Crystal, Space group, System, Theory, Electronic contribution to the dielectric constant as entered in AMSET
Bi2S2Se, R-3m, "temperature: 300, bands: hse06, carriers: electrons, doping: 19", perturbation theory (r²SCAN), 12.6
InGa2AsTe3, Cm, "temperature: 300, bands: hse06, carriers: holes, doping: 19", perturbation theory (r²SCAN), 10.5